Simulation summary

compound; space group; case; functional; remark; result
Sc5SiS5; C2/m; (100) surface, 16.5 Å film; r2SCAN+D3(BJ); -; DOS near EF (about ±0.2 eV) 0.317 states/eV per atom
AgPt; #166; (10-11) surface plane, thickness t = 9.6 Å; HSEsol; doubtful: it includes the strain energy of another functional's geometry; surface energy σ 1.49 J m-2
Cr3Si4; #139; (110) surface plane, thickness t = 10.7 Å; DFT (r2SCAN); -; "mean NN distance 2.406 angstrom; extent of the slab's atomic coordinates along the surface normal 8.798 angstrom; shortest nearest-neighbor distance 2.355 angstrom"
AlMoNi2; #123; (110) surface plane, thickness t = 7.6 Å; DFT (LDA); doubtful: it includes the strain energy of another functional's geometry; surface energy σ 2.44 J m-2
Te4Ti; #124; (110) surface plane, thickness t = 18.2 Å; DFT (r2SCAN); -; "mean NN distance 2.840 angstrom; extent of the slab's atomic coordinates along the surface normal 17.87 angstrom; shortest nearest-neighbor distance 2.690 angstrom"
Al3Pd4Zr; #166; -; EAM (force field); "doubtful: it relaxed to a cell whose proportions differ from the given one's by over 8%; without LO-TO splitting"; maximum zone-center phonon frequency (no LO-TO splitting) 228 cm^-1
BaCu2Sb2; #129; (100) surface plane, thickness t = 6.9 Å; DFT (r2SCAN); -; surface energy σ 0.62 J m-2
CuNb16Pt; #65; -; GFN1-xTB (tight binding); -; "highest phonon frequency at q = 0 for the cell used in the calculation 166.0 cm^-1; enthalpy of mixing ΔH_mix from the Fmmm end members Nb8Pt and Nb8Cu -0.741 meV/atom"